Computed values

LaPaS4 [R-3m] / strained cells' stresses (r²SCAN) / longitudinal elastic constant supplied to AMSET 125 GPa
GaZn2O2N [Cmc21, No. 36] / strained cells' stresses (r²SCAN) / longitudinal elastic constant supplied to AMSET 240 GPa
In4S3 [Pnnm], temperature: 300, bands: hse06, carriers: holes, doping: 19 / strained cells' stresses (r²SCAN+rVV10) / longitudinal elastic constant supplied to AMSET 63 GPa
Zn3LaAs3 [Pnma, No. 62] / strained cells' stresses (r²SCAN) / longitudinal elastic constant supplied to AMSET 123 GPa
SnZrTe4 [Cmc21, No. 36] / strained cells' stresses (r²SCAN+rVV10) / longitudinal elastic constant supplied to AMSET 48 GPa
Rb2GeS3 [C2/m, No. 12], temperature: 600, bands: hse06, carriers: holes, doping: 19 / strained cells' stresses (r²SCAN) / longitudinal elastic constant supplied to AMSET 25 GPa
InAgTeSe [Cc, No. 9], temperature: 300, bands: hse06, carriers: holes, doping: 19 / strained cells' stresses (r²SCAN+rVV10) / longitudinal elastic constant supplied to AMSET 66 GPa
AlSiP [R3m, No. 160] / strained cells' stresses (r²SCAN) / longitudinal elastic constant supplied to AMSET 164 GPa
BiAlCdTe [R3m, No. 160], temperature: 600, bands: hse06, carriers: electrons, doping: 19 / strained cells' stresses (r²SCAN+rVV10) / longitudinal elastic constant supplied to AMSET 70 GPa
rock-salt CaO [Fm-3m, No. 225], temperature: 300, carriers: electrons, doping: 19 / strained cells' stresses (r²SCAN+rVV10) / longitudinal elastic constant supplied to AMSET 232 GPa
HgZn3S4 [Pmn21] / strained cells' stresses (r²SCAN) / longitudinal elastic constant supplied to AMSET 111 GPa
TaCuRb2Te4 [Fddd, No. 70] / strained cells' stresses (r²SCAN+rVV10) / longitudinal elastic constant supplied to AMSET 26 GPa
Cu2HgSiS4 [Pmn21] / strained cells' stresses (r²SCAN) / longitudinal elastic constant supplied to AMSET 120 GPa
Mo2TeSe3 [P3m1] / strained cells' stresses (r²SCAN+rVV10) / longitudinal elastic constant supplied to AMSET 93 GPa
BeCu2SiS4 [I-42m, No. 121], temperature: 600, carriers: electrons, doping: 19 / r²SCAN / longitudinal elastic constant supplied to AMSET 155 GPa
schafarzikite-type ZnSb2O4 / strained cells' stresses (r²SCAN) / longitudinal elastic constant supplied to AMSET 78 GPa
GaLiTeS [Pna21, No. 33], temperature: 600, bands: hse06, carriers: electrons, doping: 19 / strained cells' stresses (r²SCAN) / longitudinal elastic constant supplied to AMSET 59 GPa
Bi2OSe2 [P4/nmm], temperature: 600, carriers: holes, doping: 19 / strained cells' stresses (r²SCAN+rVV10) / longitudinal elastic constant supplied to AMSET 98 GPa
SnK2O3 [Pnma, No. 62] / strained cells' stresses (r²SCAN+rVV10) / longitudinal elastic constant supplied to AMSET 89 GPa
InGeTe3 [R-3, No. 148], temperature: 600, bands: hse06, carriers: electrons, doping: 19 / strained cells' stresses (r²SCAN+rVV10) / longitudinal elastic constant supplied to AMSET 47 GPa
YKTe2 [R-3m, No. 166] / strained cells' stresses (r²SCAN+rVV10) / longitudinal elastic constant supplied to AMSET 59 GPa
Ga2CuAsTe2 [I-4m2, No. 119] / strained cells' stresses (r²SCAN+rVV10) / longitudinal elastic constant supplied to AMSET 106 GPa
Cd2ZnTe3 [Cc], temperature: 900, bands: hse06, carriers: holes, doping: 19 / strained cells' stresses (r²SCAN+rVV10) / longitudinal elastic constant supplied to AMSET 69 GPa
hexagonal GaYO3 [P63cm, No. 185] / strained cells' stresses (r²SCAN) / longitudinal elastic constant supplied to AMSET 281 GPa